Calculated properties

| Compound | Method | Energy relative to the Pbca structure [meV/atom] |
|---|---|---|
| rutile (TiO2) | MACE-MPA-0 (machine-learned potential) | 14.62 |